First-principles data

With r²SCAN+U+rVV10, we obtain for H1 I5 W2 (Amm2, orthorhombic) a net moment of 0.0 μB/atom.
Calculations on Cs2 F2 K2 O1 (Cmmm, orthorhombic) with DFT-r2SCAN yield a net moment of 0.0 μB/atom.
Calculations on Hf10 Mo3 Si1 (P63/mmc, hexagonal) with DFT-r2SCAN yield a net moment of 0.0 μB/atom.
With r²SCAN+rVV10, we obtain for Ba1 Se2 Zn1 (Pnma, orthorhombic) a net moment of 0.0 μB/atom.
Calculations on Mo1 O5 Tl4 (R3c, rhombohedral) with DFT-r2SCAN yield a net moment of 0.0 μB/atom.
With r²SCAN+rVV10, we obtain for Al2 Hg1 Te4 (Cmce, orthorhombic) a net moment of 0.0 μB/atom.
With DFT-r2SCAN, we obtain for As2 Ge1 Li3 Mn3 (P-62m, hexagonal) (remark: the magnetic order is undecided) a net moment of 0.0 μB/atom.
With DFT-r2SCAN, we obtain for Sb1 Sc1 V2 (Fm-3m, cubic) a net moment of 0.0 μB/atom.
Calculations on Ba2 O6 Pb1 Po1 (C2/m, monoclinic) with DFT-HSE06 yield a net moment of 0.0 μB/atom.
Calculations on YMgAsSe (R3m) with DFT-HSE06 yield a net moment of 0.0 μB/atom.
With r²SCAN+rVV10, we obtain for I6 Pd1 Sn1 (P-31c, trigonal) a net moment of 0.0 μB/atom.
Calculations on ScCoH4 (Cmcm) with DFT-r2SCAN yield a net moment of 0.0 μB/atom.
With DFT-r2SCAN, we obtain for Cr1 Pu1 S3 (Pnma, orthorhombic) a net moment of 0.0 μB/atom.
With r²SCAN+rVV10, we obtain for TlGeBr3 (R3m) a net moment of 0.0 μB/atom.
Calculations on Pd1 Pt1 S2 (Pmna, orthorhombic) with DFT-r2SCAN yield a net moment of 0.0 μB/atom.
With r²SCAN+rVV10, we obtain for Cu1 La2 Rb1 S6 (C2/c, monoclinic) a net moment of 0.0 μB/atom.